Simulation summary

Q: What does rev-vdW-DF2 give for CH2 adsorbed on PF3-precovered Rh(111) with 3.0 PF3 per nm² (1.01 nm² cell)?
A: The minimum bond length from adsorbed-species carbon to surface rhodium is 2.01 Å, the minimum bond length from adsorbed-species hydrogen to surface rhodium is 1.77 Å and the maximum C-H bond length within the adsorbate is 1.23 Å.